CsHoS₂ (R3̄m, #166)
functional: r2SCAN+rVV10 shifted to the HSE06 gap
remark: 4f levels left out
direct-transition absorption onset at α = 1 × 10⁴ cm⁻¹: 3.65 eV
computed offset of the absorption onset above the band gap: 0.66 eV
direct-transition absorption onset at α = 10 × 10⁴ cm⁻¹: 3.81 eV
direct optical absorption coefficient α at λ = 589 nm: 0.00 per μm
η_max of an ideal 0.5 μm thick solar cell (direct transitions only): 0.5 %

Sr₃FeN₃ (P6₃/m, #176)
functional: DFT-r2SCAN
bulk modulus: 61 GPa

Ag₂AuGa₂ (C2/c, #15)
functional: DFT-r2SCAN
interband part of Im ε(ω) at a photon energy of 3 eV: 10
interband part of Im ε(ω) at a photon energy of 5 eV: 3.7

La₂YbSnO₆ (R3̄, #148)
functional: r2SCAN shifted to the HSE06 gap
refractive index for 589 nm light polarised normal to the c axis: 3.36
refractive index along the c axis at 589 nm: 2.98